Calculated properties

Q: What does DFT (PBEsol) give for the (11-20) surface of YCuS2 (P3m1) (5.8 Å film)?
A: The electron affinity χ is 3.35 eV.

Task: estimate the DFT (PBEsol) result for an Au-on-Ir substitution (Au_Ir) (next to 3 Ce and 6 Sn) in Ce1 Ir1 Sn1 (P-62m) (1 in 9).
Answer: DOS near E_F (about ±0.4 eV) 2.716 states/eV per atom, near-E_F spin polarization 31.47 %, total magnetization of the cell 3.083 μ_B and maximum local spin moment 0.408 μ_B

Task: estimate the DFT (r2SCAN) result for Al1 Hf6 Mo1(100) (I4/mmm) (11.3 Å film).
Answer: workfunction 4.09 eV

Task: estimate the r²SCAN+rVV10 result for a neutral Co vacancy (V_Co) in Co4 Pd1 Se8 (I-4m2) (26-atom cell, from the pure elements) (remark: doubtful: it includes the strain energy of another functional's geometry).
Answer: E_form 2.24 eV

Task: estimate the MACE-MPA-0 (machine-learned potential) result for a vanadium-on-Nb substitution in Heusler NbCo2Al (Fm-3m) (1 in 8).
Answer: substitutional energy -0.06 eV

Q: What does HSEsol give for a neutral Pt vacancy (V_Pt) (12-fold site) in Al1 Pd1 Pt2 (Fmmm) (32-atom cell)?
A: The DOS near E_F (about ±0.4 eV) is 0.420 states/eV per atom.

Q: What does hybrid DFT (HSE06) give for the (001) surface of CdAs2 (P21/c) (8.2 Å film)?
A: The computed lowest direct band-gap energy E_dir is 1.054 eV.

Q: What does DFT (r2SCAN) give for Mo8 Nb1 W2(001) (C2/m) (11.9 Å film)?
A: The workfunction is 3.96 eV.